Calculated properties

Ag2CuAl3 in P3m1 by WC -> theoretical band gap 0.00 eV
Cu₂InGaS₄ in I4̄2m by GGA-PBEsol -> theoretical band gap 0.26 eV
Hf₂Zr₂CN₃ in P3m1, +3% biaxial strain parallel to (0001), zero out-of-plane strain by r²SCAN -> theoretical band gap 0.00 eV
CrIr2Zn in P4/mmm by vdW-DF-cx -> theoretical band gap 0.00 eV
COTe in R3m by PBEsol+D3(BJ) -> theoretical band gap 2.39 eV
ScCsSe₂O₈ in P3̄m1 by PBEsol0 -> theoretical band gap 6.67 eV
Sn₃SiC₂ in P1, under 5 GPa pressure by GGA-PBEsol -> theoretical band gap 0.00 eV
Cs₃RhClF₅ in Cm by Hartree-Fock -> theoretical band gap 12.46 eV
CaIrO3-type magnesium metasilicate, under 4.5 GPa pressure by LC-ωPBE -> theoretical band gap 13.46 eV [measured: MgSiO3 (enstatite, Pbca) at ambient pressure: band gap 8.8 eV (300 K, normal-incidence specular reflectance)]
LuZnSn₂ in P4/nmm by HSE -> theoretical band gap 0.00 eV
NbWAl₆ in Cmmm by LAK -> theoretical band gap 0.00 eV
YAsTe in Pnma, +3% shear, axes [001] and [100] by optB88-vdW -> theoretical band gap 0.00 eV
Sr₂Sc₂O₅ in P4/mmm, uniaxial strain ε = -3% along [100] by HSE -> theoretical band gap 3.58 eV
C6N4 in P21/c, at 4 GPa by PBEsol+D3(BJ) -> theoretical band gap 1.86 eV
Ga₄SbAs₃ in P6₃mc by GW (G0W0 from r2SCAN) -> theoretical band gap 0.98 eV [measured: GaAs0.75Sb0.25 (alloy, F-43m): band gap 1.08 eV (film, 300 K, photoemission)]
CaPbCu₄O₆ in Pmm2 by PBEsol+DMFT -> theoretical band gap 1.56 eV
Rh₄InAl₃ in P4/mmm, biaxial ε∥ = -3%, (001) plane by LDA -> theoretical band gap 0.00 eV
In3TiSn2O6 in C2/m by HSE -> theoretical band gap 0.00 eV
WNb2Ge2Si4 in C2/m, +3% uniaxial strain along [001] by GGA-PBEsol -> theoretical band gap 0.00 eV
CaPdSb in P6₃/mmc, lattice parameters set to SrPdSb values by r2SCAN+SOC -> theoretical band gap 0.00 eV
Fr2AsOF5 in I4mm, -1.6% uniaxial strain along [110] by HISS -> theoretical band gap 6.11 eV
ZnRhTe in F4̄3m, lattice parameters set to MnRhTe values by r²SCAN -> theoretical band gap 0.00 eV
KGeP in P6₃mc by r²SCAN -> theoretical band gap 1.04 eV
RhNiPt₂Al₄ in Imm2, uniaxial strain ε = -1.6% along [010] by HSEsol -> theoretical band gap 0.00 eV